First-principles data

PdAu4Cu3Sn4 (space group C2/m, #12) / r²SCAN+SOC / DOS within ~0.4 eV of EF 0.318 states/eV per atom
Ba4Zr3TaO12 (space group Im-3m, #229) / LDA / DOS within ~0.4 eV of EF 0.145 states/eV per atom
K4P3 (space group Cmcm, #63), on the lattice of K4As3 / GGA-PBEsol / DOS within ~0.4 eV of EF 0.262 states/eV per atom
LuSbAs (space group C2) / vdW-DF-cx / DOS within ~0.4 eV of EF 0.271 states/eV per atom